First-principles data

crystal	symmetry	method	result
BaZnAl	P-6m2	r²SCAN	bare conduction-electron plasma energy E_p 4.32 eV; lowest principal unscreened plasma frequency 1.80 eV; ħω of the lowest plasmon 9.46 eV; −Re(ε)/Im(ε) at a wavelength of 633 nm 0.95; solar absorptance of an opaque sample 42 %; visible light transmittance of a 10 nm film 52 %
In4PdBa	Pmma	r²SCAN	DOS(E_F) 0.32 per eV per atom
SnAg2Te2S	Cmc21	r2SCAN+rVV10	elastic stiffness constant C44 9.0 GPa; elastic stiffness constant C55 12.3 GPa; elastic stiffness constant C66 11.6 GPa
Na6OsO6	R-3	r²SCAN	mean Na Bader volume 8.8 Å³; mean Os Bader volume 10.4 Å³; mean O Bader volume 16.8 Å³
GaPt5Zr	P4/mmm	r²SCAN	abs(C_Q) for Ga 2.63 MHz; highest nuclear quadrupole resonance frequency of gallium 1.31 MHz
TiBa2PoO6	Fm-3m	r2SCAN shifted to the HSE06 gap + spin-orbit coupling	long-wavelength index of refraction 2.38; electronic dielectric constant 5.68; index of refraction at 589 nm 2.54; constringence 9.7; E_onset (direct absorption, α = 1/μm) 2.80 eV; calculated onset energy in excess of the band gap E_g 0.00 eV
NiCr3P6O24	P1	r2SCAN+U	resistivity–mean free path product along the worst axis 344 ×10⁻¹⁶ Ω m²; current spin polarization 100 %
Y3AgS	Pnma	r2SCAN+rVV10	resistivity–mean free path product along the worst axis 137 ×10⁻¹⁶ Ω m²
W8VNb2	C2/m	r²SCAN	shear modulus μ 123 GPa; modulus of elasticity 323 GPa; Poisson's ratio σ 0.31; D_calc 16.1 g/cc; bulk modulus under hydrostatic loading 279 GPa; elastic anisotropy (universal index) 0.13
Be13Th	Fm-3c	r²SCAN	reflectivity for light of wavelength 450 nm 48 %; reflectivity for light of wavelength 550 nm 48 %; reflectivity for light of wavelength 633 nm 47 %; reflectivity for light of wavelength 650 nm 48 %
Sn3InSr3	C2/m	r²SCAN	elastic stiffness constant C11 61.5 GPa; elastic stiffness constant C12 25.7 GPa; elastic stiffness constant C13 16.5 GPa; elastic stiffness constant C22 64.0 GPa; elastic stiffness constant C23 23.6 GPa; elastic stiffness constant C33 73.8 GPa
BeB12C2	R-3m	r²SCAN	energy above the convex hull 97 meV atom⁻¹; atomization energy per atom 6.28 eV per atom; D_calc 2.43 g/cc
CsTlBr2	R-3m	r2SCAN+rVV10	average volume per atom 41.1 Å3/atom
MgSc2S	R3m	r²SCAN	total magnetic moment per atom 0.00 μB per atom
AgGa3Al2	C2/m	r²SCAN	ε_2^inter(0.5 eV) 253; ε_2^inter(0.75 eV) 156; ε_2^inter(1 eV) 99; ε_2^inter(1.25 eV) 71; ε_2^inter(1.5 eV) 48; ε_2^inter(2 eV) 23
CaAgSn2Se4	P2/m	r2SCAN+rVV10	ε_2^inter(0.5 eV) 11; ε_2^inter(0.75 eV) 15; ε_2^inter(1 eV) 6.3; ε_2^inter(1.25 eV) 1.9; ε_2^inter(1.5 eV) 4.8; ε_2^inter(2 eV) 5.7